Calculated properties

* Cu2ZnSiTe2Se2 in C2: r2SCAN B_0 63 GPa
* In₂La₃CsSe₆ in #2: r2SCAN B_0 17 GPa